{"formula": "YNi2Sn2", "sg": "C2/m", "xc": "r²SCAN", "first-neighbor distance r(Ni–Ni) [angstrom]": 2.52, "minimum nickel–tin bond distance d_min [angstrom]": 2.53, "minimum yttrium–nickel bond distance d_min [angstrom]": 3.00}
{"formula": "Co1 F8 K3 Rb3", "sg": "R-3m", "xc": "r²SCAN+U", "minimum cobalt–fluorine bond distance d_min [angstrom]": 2.09, "minimum potassium–fluorine bond distance d_min [angstrom]": 2.61, "minimum rubidium–fluorine bond distance d_min [angstrom]": 2.74}
{"formula": "Co1 F6 Ga1 Tl1", "sg": "C2", "xc": "r²SCAN+U", "minimum gallium–fluorine bond distance d_min [angstrom]": 1.90, "minimum cobalt–fluorine bond distance d_min [angstrom]": 2.04, "minimum thallium–fluorine bond distance d_min [angstrom]": 2.78}
{"formula": "Ca1 Ge1 Zn1", "sg": "P63/mmc", "xc": "r²SCAN", "minimum zinc–germanium bond distance d_min [angstrom]": 2.46, "minimum calcium–zinc bond distance d_min [angstrom]": 3.21}
{"formula": "As1 C1 Cr2", "sg": "P63/mmc", "xc": "r²SCAN", "minimum chromium–carbon bond distance d_min [angstrom]": 2.07, "minimum chromium–arsenic bond distance d_min [angstrom]": 2.56}
{"formula": "Rh9 Sb3 Si2 Y3", "sg": "P-62m", "xc": "r²SCAN", "minimum rhodium–silicon bond distance d_min [angstrom]": 2.42, "minimum rhodium–antimony bond distance d_min [angstrom]": 2.72, "minimum yttrium–rhodium bond distance d_min [angstrom]": 2.89}
{"formula": "Al1 Fe1 Mn1", "sg": "P4/nmm", "xc": "r²SCAN", "first-neighbor distance r(Fe–Fe) [angstrom]": 2.45, "minimum iron–aluminum bond distance d_min [angstrom]": 2.56, "first-neighbor distance r(Mn–Mn) [angstrom]": 2.61}
{"formula": "ordered Ba0.8Ca0.2ZrO3", "sg": "Cmmm", "xc": "r²SCAN", "minimum zirconium–oxygen bond distance d_min [angstrom]": 2.07, "minimum calcium–oxygen bond distance d_min [angstrom]": 2.82, "minimum barium–oxygen bond distance d_min [angstrom]": 2.92}
{"formula": "Co1 Mn1 Ni1 Si1", "sg": "F-43m", "xc": "r²SCAN", "minimum cobalt–silicon bond distance d_min [angstrom]": 2.46, "minimum manganese–cobalt bond distance d_min [angstrom]": 2.46, "minimum nickel–silicon bond distance d_min [angstrom]": 2.46}
{"formula": "Ge1 In1 Na1", "sg": "F-43m", "xc": "r²SCAN", "minimum indium–germanium bond distance d_min [angstrom]": 2.86, "minimum sodium–germanium bond distance d_min [angstrom]": 2.86}
{"formula": "LaYNi4In2", "sg": "Pmm2", "xc": "r²SCAN", "first-neighbor distance r(Ni–Ni) [angstrom]": 2.49, "minimum nickel–indium bond distance d_min [angstrom]": 2.59, "minimum lanthanum–nickel bond distance d_min [angstrom]": 2.66, "minimum yttrium–nickel bond distance d_min [angstrom]": 2.69}
{"formula": "RhNpRuO6", "sg": "P-31c", "xc": "r²SCAN+U", "minimum ruthenium–oxygen bond distance d_min [angstrom]": 2.02, "minimum rhodium–oxygen bond distance d_min [angstrom]": 2.04, "minimum neptunium–oxygen bond distance d_min [angstrom]": 2.10}
{"formula": "ZrS", "sg": "P63/mmc", "xc": "r²SCAN", "minimum zirconium–sulfur bond distance d_min [angstrom]": 2.64}
{"formula": "Br2 Cs5 H3", "sg": "C2/m", "xc": "r²SCAN+rVV10", "minimum cesium–hydrogen bond distance d_min [angstrom]": 2.99, "minimum cesium–bromine bond distance d_min [angstrom]": 3.63}
{"formula": "Sn2 Sr5", "sg": "Ibam", "xc": "r²SCAN", "minimum strontium–tin bond distance d_min [angstrom]": 3.43, "first-neighbor distance r(Sr–Sr) [angstrom]": 3.70}
{"formula": "Ru4 Si3 Ti1", "sg": "Pmmm", "xc": "r²SCAN", "minimum ruthenium–silicon bond distance d_min [angstrom]": 2.50, "minimum titanium–ruthenium bond distance d_min [angstrom]": 2.56}
{"formula": "Ag1 La3", "sg": "Imm2", "xc": "r²SCAN", "minimum lanthanum–silver bond distance d_min [angstrom]": 3.19}
{"formula": "Ba1 Mg1 S3 Zn1", "sg": "Cmcm", "xc": "r²SCAN", "minimum zinc–sulfur bond distance d_min [angstrom]": 2.29, "minimum magnesium–sulfur bond distance d_min [angstrom]": 2.63, "minimum barium–sulfur bond distance d_min [angstrom]": 3.19}
{"formula": "Co2 Ir1 Pt2 Rh2", "sg": "C2/m", "xc": "r²SCAN", "first-neighbor distance r(Co–Co) [angstrom]": 2.54, "minimum cobalt–rhodium bond distance d_min [angstrom]": 2.55, "minimum cobalt–iridium bond distance d_min [angstrom]": 2.60, "minimum iridium–platinum bond distance d_min [angstrom]": 2.66}
{"formula": "C2 Mn4 Sn1 Zn1", "sg": "P-6m2", "xc": "r²SCAN", "minimum manganese–carbon bond distance d_min [angstrom]": 2.00, "minimum manganese–zinc bond distance d_min [angstrom]": 2.71, "minimum manganese–tin bond distance d_min [angstrom]": 2.90}
{"formula": "Na2AgRhBr6", "sg": "R3", "xc": "r²SCAN+rVV10", "minimum rhodium–bromine bond distance d_min [angstrom]": 2.51, "minimum silver–bromine bond distance d_min [angstrom]": 2.77, "minimum sodium–bromine bond distance d_min [angstrom]": 2.87}
{"formula": "At3 Cs1 Eu1", "sg": "Cmcm", "xc": "r²SCAN+rVV10", "minimum europium–astatine bond distance d_min [angstrom]": 3.29, "minimum cesium–astatine bond distance d_min [angstrom]": 3.91}
{"formula": "Mo1 Rh2 Ti3", "sg": "P4/mmm", "xc": "r²SCAN", "minimum titanium–rhodium bond distance d_min [angstrom]": 2.66, "minimum titanium–molybdenum bond distance d_min [angstrom]": 2.67}
{"formula": "C11H16N2O5S", "sg": "P-1", "xc": "r²SCAN+rVV10", "minimum hydrogen–oxygen bond distance d_min [angstrom]": 0.99, "minimum hydrogen–nitrogen bond distance d_min [angstrom]": 1.03, "minimum carbon–hydrogen bond distance d_min [angstrom]": 1.08, "minimum oxygen–nitrogen bond distance d_min [angstrom]": 1.23, "minimum carbon–oxygen bond distance d_min [angstrom]": 1.24, "first-neighbor distance r(C–C) [angstrom]": 1.39}